Crystal & Symmetry & Case & Functional & Remark & ³¹P principal hyperfine coupling constant (smallest in magnitude) [MHz] & ³¹P hyperfine parameter A$_{yy}$ (principal value of intermediate magnitude) [MHz] & Largest-magnitude principal value of the ³¹P hyperfine tensor [MHz] \\
\hline
cubic InP & F-43m & In-on-P antisite, charge 0, spin 1, about C3v symmetry, nucleus: P with 4 In at 2.56 to 2.57 Å, 4.19 Å from the atom with the most spin, mean of 6 alike & HSE06 hybrid DFT & the isotropic part lacks core polarization & 27.5 & 28.3 & 63.3 \\
zinc-blende GaP & - & Sb replacing Ga, charge -1, spin 1/2, about C3v symmetry, nucleus: P with 3 Ga at 2.32 to 2.35 Å and 1 Sb at 2.59 Å, 2.59 Å from the atom with the most spin, mean of 3 alike & HSE06 hybrid DFT & the isotropic part lacks core polarization & -8.73 & -9.16 & 47.2 \\